DFT results

formula, symmetry, experiment, theory, result
C12H9ClN2S, P-1, -, r²SCAN+rVV10 shifted to the HSE06 gap, refractive index at 589 nm (at 28° from b) 1.57; refractive index at 589 nm (at 19° from a) 1.97; refractive index at 589 nm (at 36° from c) 2.29
Rb5AuPoO2, P4/mmm, -, r²SCAN+rVV10 shifted to the HSE06 gap, refractive index at 589 nm (across c) 1.90; refractive index at 589 nm (along c) 2.06
BeCsPuS3, P21/m, -, r²SCAN+rVV10 shifted to the HSE06 gap, refractive index at 589 nm (at 25° from a) 2.03; refractive index at 589 nm (at 45° from c) 2.28; refractive index at 589 nm (along b) 2.47
C10H9FN2O4, P-1, -, r²SCAN+rVV10 shifted to the HSE06 gap, refractive index at 589 nm (at 26° from b) 1.54; refractive index at 589 nm (at 21° from a) 1.92; refractive index at 589 nm (at 37° from c) 2.20
BiRbTe2, R-3m, -, r²SCAN shifted to the HSE06 gap + SOC, refractive index at 589 nm (across c) 3.96; refractive index at 589 nm (along c) 3.83
Cl4Fr2I2Pd, I4/mmm, -, r²SCAN+rVV10 shifted to the HSE06 gap, refractive index at 589 nm (across c) 2.19; refractive index at 589 nm (along c) 3.66
Pb4O2SBr2, C2/m, -, r²SCAN+rVV10 shifted to the HSE06 gap, refractive index at 589 nm (at 48° from a) 2.60; refractive index at 589 nm (along b) 2.80; refractive index at 589 nm (at 29° from c) 2.86
B4H20MgN4Na2, I41/a, -, r²SCAN shifted to the HSE06 gap, refractive index at 589 nm (across c) 1.57; refractive index at 589 nm (along c) 1.58
F5KORb2Ti, I4mm, -, r²SCAN shifted to the HSE06 gap, refractive index at 589 nm (across c) 1.49; refractive index at 589 nm (along c) 1.61
PoRb2Se2V, C2/m, -, r²SCAN+rVV10 shifted to the HSE06 gap, refractive index at 589 nm (along b) 2.20; refractive index at 589 nm (nearly perpendicular to the bc plane) 2.59; refractive index at 589 nm (at 9° from c) 3.01
GdSbTe3, R3m, -, r²SCAN+rVV10 shifted to the HSE06 gap, refractive index at 589 nm (across c) 4.54; refractive index at 589 nm (along c) 4.52
K2Se2 (dipotassium diselenide), P-62m, -, r²SCAN+rVV10 shifted to the HSE06 gap, refractive index at 589 nm (across c) 1.82; refractive index at 589 nm (along c) 2.31
BaHg2Rb2S4, C2/m, -, r²SCAN+rVV10 shifted to the HSE06 gap, refractive index at 589 nm (at 19° from a) 2.38; refractive index at 589 nm (at 40° from c) 2.57; refractive index at 589 nm (along b) 2.65
CuMg2Nb2O8, C2/c, -, r²SCAN shifted to the HSE06 gap, refractive index at 589 nm (along b) 2.01; refractive index at 589 nm (at 30° from a) 2.04; refractive index at 589 nm (at 31° from c) 2.12
AgAsS2, P21, "AgAsS2 (trechmannite, R-3): refractive index 2.6 (single crystal, at 589 nm, in the basal plane)", r²SCAN shifted to the HSE06 gap, refractive index at 589 nm (along b) 3.11; refractive index at 589 nm (at 27° from c) 3.19; refractive index at 589 nm (at 25° from a) 3.70
C34H20F4O2, P-1, -, r²SCAN+rVV10 shifted to the HSE06 gap, refractive index at 589 nm (at 9° from a) 1.78; refractive index at 589 nm (at 45° from b) 2.30; refractive index at 589 nm (at 21° from c) 2.30
C28H22Cl4N2Pt, P-1, -, r²SCAN+rVV10 shifted to the HSE06 gap, refractive index at 589 nm (at 50° from b) 1.80; refractive index at 589 nm (at 40° from c) 1.87; refractive index at 589 nm (at 40° from b) 1.96
K2NaNbSe4, I-42m, -, r²SCAN+rVV10 shifted to the HSE06 gap, refractive index at 589 nm (across c) 2.61; refractive index at 589 nm (along c) 2.59
CuKO9P3, P1, -, r²SCAN shifted to the HSE06 gap, refractive index at 589 nm (at 41° from c) 1.48; refractive index at 589 nm (at 48° from b) 1.52; refractive index at 589 nm (at 32° from a) 1.53
CsCuHgF6, Imma, -, r²SCAN shifted to the HSE06 gap, refractive index at 589 nm (along a) 1.85; refractive index at 589 nm (along b) 1.75; refractive index at 589 nm (along c) 1.75
CoCsScTe3, Cmcm, -, r²SCAN+rVV10 shifted to the HSE06 gap, refractive index at 589 nm (along a) 2.98; refractive index at 589 nm (along b) 2.70; refractive index at 589 nm (along c) 4.13
As2Ge3P, C2/m, -, r²SCAN+rVV10 shifted to the HSE06 gap, refractive index at 589 nm (perpendicular to the bc plane) 3.80; refractive index at 589 nm (along b) 4.12; refractive index at 589 nm (along c) 4.28
Ba4Mg(CN2)4F2, P21/c, -, r²SCAN shifted to the HSE06 gap, refractive index at 589 nm (at 17° from c) 1.87; refractive index at 589 nm (along b) 1.94; refractive index at 589 nm (at 36° from a) 2.00
As2FeK2O8, P-3, -, r²SCAN+U shifted to the HSE06 gap, refractive index at 589 nm (across c) 2.78; refractive index at 589 nm (along c) 2.12